Simulation summary

| compound | space group | functional | remark | energy of formation [eV per atom] | lab value |
|---|---|---|---|---|---|
| ZrWAlC | #187 | PBEsol | - | -0.4 | - |
| RuCoSi | #216 | LDA | - | -0.1 | - |
| TaWMoP3 | P3m1 | PBE | - | -0.7 | - |
| HfPd₂Li | #225 | LDA | - | -0.6 | - |
| TaVC | #156 | PBEsol | - | -0.6 | - |
| anatase TiO2 | I41/amd | r2SCAN | - | -3.4 | formation enthalpy = -3.246 eV/atom (anatase, 298 K) |
| Pd₂CuSb | #156 | PET-OMat-S (machine-learned potential) | - | 0.1 | - |
| Mg2FeH6 | Fm-3m | LDA | doubtful: it includes the strain energy of another functional's geometry | -0.6 | formation enthalpy = -232.2 kJ/mol |
| ZrScCo₄Si₄ | #65 | PBEsol | - | -0.9 | - |